DFT results

crystal	symmetry	functional	result
Ag$_5$Au$_2$Sn	#55	r2SCAN	average Bader volume per Ag atom 16.9 Å3; average Bader volume per Au atom 20.6 Å3; average Bader volume per Sn atom 18.7 Å3
Ti7SiN8	Fm-3m	r2SCAN	n(Ti 3d) per atom summed over filled states 2.5; band center ε_3d − E$_F$ of occupied Ti states -3.80 eV; n(Si 3p) per atom summed over filled states 0.9; band center ε_3p − E$_F$ of occupied Si states -7.69 eV; n(N 2p) per atom summed over filled states 4.2; band center ε_2p − E$_F$ of occupied N states -5.62 eV
PbZrV$_2$O$_8$	#164	r²SCAN shifted to the HSE06 gap	n$_{⊥c}$ (λ = 589 nm) 2.07; index of refraction along c at a wavelength of 589 nm 2.16
Mn$_5$B$_2$P	#140	r2SCAN	K$_0$ 184 GPa